{"compound": "the reaction CH3NH* → CH3N* + H* on Ni/Si-terminated NiSi(010) (axes b < a < c)", "method": "harmonic transition-state theory on rev-vdW-DF2", "remark": "this method missed its lab check on barriers", "log10 of the forward rate constant in s⁻¹ at 200 °C": 4.3, "log10 of the forward rate constant in s⁻¹ at 300 °C": 5.9, "log10 of the forward rate constant in s⁻¹ at 400 °C": 7.1, "log₁₀(k_−1/s⁻¹), reverse step, per site with θ = 1 for each reacting adsorbate, T = 300 °C": 2.4}